Calculated properties

wurtzite GaN (No. 186), defect pair of a Li atom occupying a Ga lattice site and an O atom occupying a N lattice site (Li_Ga–O_N), charge 0, spin 1/2, about Cs symmetry, nucleus: N with 4 Ga at 1.95 Å, 3.0 Å from the atom with the most spin by r2SCAN on HSE06 geometries (remark: in a test radical the isotropic part was over 25% off the all-electron value) -> ¹⁴N isotropic hyperfine coupling constant 4.38 MHz, dipolar hyperfine coupling T of ¹⁴N (A∥ = A_iso + 2T) 2.90 MHz